Simulation summary

r2SCAN predicts that Hf2Co3Ni4 (Fmmm) has a plasma frequency of 2.95 eV, a rms Fermi velocity of 2.41 ×10⁵ m/s, a resistivity times mean free path of 14.9 ×10⁻¹⁶ Ω m², a lowest plasma frequency of 2.52 eV, a highest plasma frequency of 3.29 eV and a resistivity times mean free path along best axis of 12.0 ×10⁻¹⁶ Ω m².
r2SCAN gives MgPd9In2 (P4/mmm) a plasma frequency of 4.75 eV, a rms Fermi velocity of 3.99 ×10⁵ m/s, a resistivity times mean free path of 10.5 ×10⁻¹⁶ Ω m², a lowest plasma frequency of 4.46 eV, a highest plasma frequency of 4.88 eV and a resistivity times mean free path along best axis of 10.0 ×10⁻¹⁶ Ω m².
r2SCAN predicts that VMo5Cr4 (P4/mmm) has a plasma frequency of 5.62 eV, a rms Fermi velocity of 5.90 ×10⁵ m/s, a resistivity times mean free path of 10.3 ×10⁻¹⁶ Ω m², a lowest plasma frequency of 5.21 eV, a highest plasma frequency of 5.81 eV and a resistivity times mean free path along best axis of 9.64 ×10⁻¹⁶ Ω m².
r2SCAN+U predicts that CuZnIrO4 (Imma) has a plasma frequency of 0.49 eV, a rms Fermi velocity of 1.36 ×10⁵ m/s, a resistivity times mean free path of 308 ×10⁻¹⁶ Ω m², a lowest plasma frequency of 0.17 eV, a highest plasma frequency of 0.80 eV and a resistivity times mean free path along best axis of 129 ×10⁻¹⁶ Ω m².